Computed values

[r²SCAN] Pb2CdSnTe4 (space group P4mm, tetragonal), Bi substituting for Te (Bi_{Te}) (next to 1 Cd, 1 Pb and 4 Sn), 1-in-16 replacement: density of states within about 0.4 eV of the Fermi level = 0.190 states/eV per atom
[optB88-vdW] nickel trialuminide (space group Pmmm, orthorhombic), Zn substituting for Al (Zn_{Al}) (next to 10 Al and 2 Ni), 1-in-24 replacement: density of states within about 0.4 eV of the Fermi level = 0.378 states/eV per atom
[r²SCAN] MnGaGe (space group P4/nmm), Fe substituting for Mn, 1 in 8: density of states within about 0.4 eV of the Fermi level = 0.407 states/eV per atom, spin polarisation near the Fermi level = -16.25 %, net spin moment of the cell = 24.64 μB, largest spin moment on one atom = 3.404 μB
[GGA-PBEsol] Rb5Hg19 (space group I4/m), neutral Hg interstitial, 24-atom cell: density of states within about 0.4 eV of the Fermi level = 0.374 states/eV per atom
[v2-sregTM] Ti4Si3Ge (space group P2/m, monoclinic), As substituting for Si (As_{Si}) (site 1 of 3), 16.7% As-doped: density of states within about 0.4 eV of the Fermi level = 0.601 states/eV per atom
[DFT-LDA] CaTaAs2 (space group R-3m): density of states within about 0.4 eV of the Fermi level = 0.466 states/eV per atom
[r²SCAN] FePd9Ag2 (space group P4/mmm, tetragonal), Au substituting for Ag (Au_{Ag}), 1-in-4 replacement: density of states within about 0.4 eV of the Fermi level = 0.818 states/eV per atom, spin polarisation near the Fermi level = -27.20 %, net spin moment of the cell = 11.53 μB, largest spin moment on one atom = 3.613 μB
[optB88-vdW] Co2Zr3Si4 (space group C2/m), Sc substituting for Zr (13-fold site), 1 in 9: density of states within about 0.4 eV of the Fermi level = 0.594 states/eV per atom
[HSE] Rh3Ga5 (space group P-1), Al substituting for Ga (site 2 of 5), 1 in 20: density of states within about 0.4 eV of the Fermi level = 0.198 states/eV per atom
[vdW-DF2] vanadium aluminum carbide MAX phase (space group P63/mmc, hexagonal), Ag substituting for Al (Ag_{Al}), 1-in-8 replacement: density of states within about 0.4 eV of the Fermi level = 0.609 states/eV per atom
[HSE] Ge2Si5C (space group Amm2, orthorhombic), neutral Si-site vacancy (V_{Si}) (site 3 of 4), 32-atom host supercell: density of states within about 0.4 eV of the Fermi level = 0.121 states/eV per atom
[r²SCAN] Rh3AuZn4 (space group Pmmm, orthorhombic), Ni substituting for Zn (Ni_{Zn}) (next to 4 Au and 4 Rh), 1-in-16 replacement: density of states within about 0.4 eV of the Fermi level = 0.442 states/eV per atom
[r²SCAN] La2Pd2In (space group P4/mbm, tetragonal), neutral Pd-on-In antisite defect (Pd_{In}), 30-atom host supercell: density of states within about 0.4 eV of the Fermi level = 0.598 states/eV per atom
[GGA-PBEsol] cesium hexafluoroiridate(IV) (space group Fm-3m, cubic): density of states within about 0.4 eV of the Fermi level = 0.589 states/eV per atom, spin polarisation near the Fermi level = -58.26 %, largest spin moment on one atom = 0.554 μB
[r²SCAN] Ba2Pt3AuGa4 (space group P-4m2, tetragonal): density of states within about 0.4 eV of the Fermi level = 0.522 states/eV per atom
[r²SCAN] CaY8 (space group I4/mmm, tetragonal): density of states within about 0.4 eV of the Fermi level = 1.659 states/eV per atom
[r²SCAN] LaNi2Al3 (space group P6/mmm, hexagonal): density of states within about 0.4 eV of the Fermi level = 0.623 states/eV per atom
[HSE] LaMnSiN (space group P4/nmm), Fe substituting for Mn, 1 in 8: density of states within about 0.4 eV of the Fermi level = 0.341 states/eV per atom, spin polarisation near the Fermi level = -12.26 %, net spin moment of the cell = 24.51 μB, largest spin moment on one atom = 3.571 μB
[BLYP] Mg3TiRh4 (space group R-3m, rhombohedral): density of states within about 0.4 eV of the Fermi level = 0.400 states/eV per atom
[r2SCAN+rVV10] Zr2Co2Al (space group P4/mbm): density of states within about 0.4 eV of the Fermi level = 0.933 states/eV per atom
[r2SCAN+D4] rock-salt indium monotelluride: density of states within about 0.4 eV of the Fermi level = 0.433 states/eV per atom
[OFR2] MgTi2Ni3 (space group P4/mmm, tetragonal): density of states within about 0.4 eV of the Fermi level = 0.908 states/eV per atom
[optB88-vdW] Ca2Zn3 (space group Immm, orthorhombic), Al substituting for Zn (Al_{Zn}) (site 1 of 2), 16.7% Al-doped: density of states within about 0.4 eV of the Fermi level = 0.540 states/eV per atom
[r²SCAN] FePd6Zn5 (space group C2/m, monoclinic), neutral He interstitial defect (He_{i}), 24-atom host supercell: density of states within about 0.4 eV of the Fermi level = 0.335 states/eV per atom, spin polarisation near the Fermi level = -29.67 %, net spin moment of the cell = 7.233 μB, largest spin moment on one atom = 3.351 μB